Simulation summary

Hf2RuGe2 in P4/mbm, (100) surface, 6.4 Å film; r²SCAN; vacuum work function 4.25 eV